## AlGe7 (space group P-43m, cubic), face: (1 1 0), element: Al
r²SCAN results
surface energy of the lowest termination of (110): 0.99 J/m²

## lanthanum oxide (La2O3) (space group Pbcn, orthorhombic), (100) face
r²SCAN results
surface energy: 0.8 J/m2

## Ca3Al2Hf2SiO12 (space group I41/acd, tetragonal)
r²SCAN results
formation energy: -3.5 eV/atom

## scandium oxysulfide (Sc2O2S) (space group P63/mmc, hexagonal)
HSE06 results
theoretical least direct gap: 3.76 eV
density: 3.80 g/cm³
energy above competing phases: -24 meV/atom

## TlSbO4 (space group P2/c, monoclinic)
r²SCAN results
volume: 13 Å³/atom

## AgTaSiO5 (space group C2/c, monoclinic)
HSE06 results
theoretical band gap: 4.3 eV

## Ni2CuSi (space group I4/mmm)
PBEsol results
density: 8.13 g/cm³
energy above competing phases: 60 meV/atom
states at Fermi level: 0.51 per eV per atom

## Mo3Ni20B6 (space group Fm-3m, cubic)
PBEsol results
bulk modulus: 271 GPa

## Nd3MgAlS7 (space group P63, hexagonal), (20-21) face, alternative slab cut
r²SCAN results
surface energy: 0.8 J/m2

## Li4IrPtGa2 (space group R3m, rhombohedral), (0001) face
r²SCAN results
surface energy: 0.7 J/m2

## ZnAl2SiN4 (space group Pc, monoclinic)
derived from a search for surface states (r2SCAN) results
share of the crystal's semilocal gap that the face keeps: 68 %

## Mn3FeCo4 (space group R-3m, rhombohedral)
r²SCAN results
formation energy: -0.2 eV/atom

## MgBe2F6 (space group C2, monoclinic)
r²SCAN results
density: 2.26 g/cm³
energy above competing phases: 65 meV/atom
cohesive energy: 5.17 eV/atom

## KPt2Ge (space group I4/mcm, tetragonal)
r²SCAN results
magnetic moment: 0.0 μB/atom

## ordered Mg0.5Zn0.5Se (space group Pna21, orthorhombic)
r2SCAN+rVV10 results
formation energy: -1.1 eV/atom

## ReGaSi (space group Fdd2)
r²SCAN results
bulk modulus: 225 GPa